First-principles data

Mn-Fe-Pt compound Mn₂Fe₅Pt (space group Imm2, No. 44) by MACE-MPA-0 (machine-learned potential) (remark: not the ground state) -> enthalpy of formation 0.1 eV/atom
Mn₂C (manganese carbide) (space group Pnnm, No. 58), spins 90° spiral by DFT-LDA (remark: doubtful) -> energy relative to the ferromagnetically initialized state -0.001 meV per Mn atom
KNiCl3 (space group Pm-3m) by SevenNet-l3i5 (machine-learned potential) (remark: not the ground state) -> enthalpy of formation -1.1 eV/atom
RhMn (space group Pm-3m) by WC (remark: not the ground state) -> total magnetic moment per atom 0.0 Bohr magnetons per atom
γ-MoC (space group P-6m2, No. 187), -1% uniaxial strain along [1-100] by r2SCAN meta-GGA -> DOS within ~0.2 eV of E_F 0.195 states/eV per atom, average v_F 5.825 10⁵ m/s, ΔE vs. the undeformed cell 1.906 meV atom⁻¹, longitudinal stress in uniaxial tension (+) or compression (−) -5.946 GPa
GeTa₂Se₄ (space group C2/m, No. 12) by BEEF-vdW -> DOS within ~0.2 eV of E_F 0.429 states/eV per atom
LiPt₄PdSb (lithium platinum palladium antimonide) (space group P4/mmm, No. 123) by r2SCAN meta-GGA -> theoretical E_gap 0.0 eV
C₉H₃BCl₄F₂N₂ (space group P-1, No. 2), at 1.5 GPa by HISS -> m_e* 2.14 mₑ
antiperovskite Ni₃GaC by AM05 -> cell volume per atom 10 Å^3/atom
CsHSe (space group P2₁/m, No. 11) by HSE06 hybrid DFT -> m_e* 0.36 mₑ
Zn4S3Se (space group P-4m2) by N12 -> cell volume per atom 20 Å^3/atom
B19 WIr (space group Pmma, No. 51) by DFT (PBEsol) -> isotropic aggregate V_S 3.112 km/s, θ_D^el 420.3 K